[HSE06+D3(BJ)] SSn3Te7Zr (Pm, No. 6): density of states within about 0.4 eV of the Fermi level = 0.391 states/eV per atom